Calculated properties

Within PBE, orthorhombic Nb₃O₈Ti [Cmmm, #65] (-1.5% uniaxial deformation along [010]) is found to have an atomic volume of 11.6 A^3/atom.